Simulation summary

Sb2S3, 2D sheet, both in-plane lattice constants changed by +1% by PW91 -> theoretical band gap 1.31 eV